compound & space group & system & theory & remark & result \\
\hline
NbSiSe & P4/nmm & Ga substituting for Si, 1 in 8 & r2SCAN+D3(BJ) & - & unit-cell parameter a 3.427 Å; c 9.303 Å; average distance from the dopant site to its 8 nearest neighbors 2.554 Å; volume change per atom -0.032 % \\
orthorhombic Y-Au-Zn-Ga compound Y2Au4ZnGa3 & C222, #21 & Pd_Au defect (site 2 of 3), 1 out of 12 & HSE06 & - & density of states within about 0.4 eV of the Fermi energy 0.394 states/eV per atom \\
monoclinic Pd-Au-Ag compound PdAuAg & C2, #5 & (100) slab, film 9.2 angstroms in thickness & EAM (force field) & - & surface formation energy 1.10 J/m² \\
hexagonal Mn2Te3 (manganese telluride) & P6_3/mcm, #193 & - & MACE-MPA-0 (machine-learned potential) & - & stiffness matrix element C44 27.33 GPa; Poisson's ratio (Hill) 0.238; polycrystalline longitudinal sound velocity 3.212 km s⁻¹; transverse elastic wave velocity in the polycrystal 1.883 km s⁻¹; θD from the mean sound velocity 213.3 K \\
monoclinic SrCuInSe3 (strontium copper indium selenide) & P2_1/m, #11 & (010) slab, film 10.1 angstroms in thickness & HSE06 & - & VBM depth below vacuum 5.73 eV \\
cubic Nb3Sn & - & Sb_Sn defect, 1 out of 8 & PBEsol & - & density of states within about 0.4 eV of the Fermi energy 1.134 states/eV per atom \\
monoclinic Sn5Se4 (tin selenide) & P2_1/c, #14 & (010) slab, film 8.5 angstroms in thickness & LDA & doubtful: it includes the strain energy of another functional's geometry & surface formation energy 0.54 J/m² \\
rhombohedral Sn2Si4CGe5 & R3, #146 & Sb_Sn defect (next to 4 Ge), Sb doping level: 25% & BEEF-vdW & - & density of states within about 0.4 eV of the Fermi energy 0.253 states/eV per atom \\